{"formula": "CoGeMn", "sg": "Cmcm, orthorhombic", "xc": "r2SCAN", "volume [Å³ per atom]": 12.7}